DFT results

| Formula | Symmetry | Case | Method | Remark | Result |
|---|---|---|---|---|---|
| ZrPtS2Se2 | P3m1 | - | HSE06@PBE | - | computed bandgap 0.9 eV |
| AlGe$_{2}$TaO$_{6}$ | Fm$\bar{3}$m | pressure: 6 GPa | DFT-PBEsol | - | cell volume per atom 11 Å³/atom |
| CdCaAsCl | P$\bar{6}$m2 | - | DFT (LDA) | doubtful: it includes the strain energy of another functional's geometry | ΔE$_{f}$ -1.2 eV/atom |
| Rb3RuF6 | I4/mmm | - | PBE+U | - | magnetic moment 0.1 μB/atom |